BaMg2PdZn (P4/mmm) by r2SCAN -> Ba 5p orbital occupancy per atom 6.0, Ba 5p-band center vs. EF (occupied states) -14.21 eV, Pd 4d orbital occupancy per atom 9.7, Pd 4d-band center vs. EF (occupied states) -3.42 eV, Zn 3d orbital occupancy per atom 10, Zn 3d-band center vs. EF (occupied states) -6.99 eV
GaK3Sb2 (#72) by r2SCAN+rVV10 -> energy above the hull (EAH) 14 meV atom⁻¹, cohesive energy 2.43 eV/atom, mass per unit volume 3.21 g/cm^3, heat of formation with spin-orbit effects included -0.529 eV/atom
K4Y3MnTe8 (R-3m) by r2SCAN+rVV10 -> volume 34.0 Å^3/atom
GaTaZr (#69) by r2SCAN -> Bader partial charge averaged over Zr sites 1.16 e, Bader partial charge averaged over Ta sites 0.14 e, Bader partial charge averaged over Ga sites -1.30 e
Rb9Au3O2 (P-3m1) by r2SCAN -> Au 5d projected DOS at the Fermi level (states/eV per Au atom) 0.005, O 2p projected DOS at the Fermi level (states/eV per O atom) 0.11
B-Ta2O5 (C2/c) by r2SCAN -> C11 325 GPa, C12 97.7 GPa, C13 88.6 GPa, C22 231 GPa, C23 97.1 GPa, C33 219 GPa
C30H28N6NiO4S2 (#2) by HSE06 -> calculated bandgap 2.86 eV
La3Si5 (#190) by r2SCAN -> free-carrier plasma frequency 2.30 eV, r.m.s. Fermi speed 3.67 ×10⁵ m/s, ρλ 37.4 ×10⁻¹⁶ Ω m², plasma frequency along the direction where it is lowest 1.08 eV, Drude plasma energy (maximum over directions) 2.71 eV, ρλ product along the best axis 27.3 ×10⁻¹⁶ Ω m²